{"compound": "chromium antimonide CrSb2", "space_group": "Pnnm, #58", "method": "PBEsol", "density of states within about 0.2 eV of the Fermi energy [states/eV per atom]": 0.551, "spin polarisation near the Fermi level [%]": -92.69, "maximum spin magnetic moment on a single atom [μ_B]": 2.011, "measured": "ordered moment 1.94 μB (marcasite/loellingite type, for Cr, 4 K, neutron diffraction)"}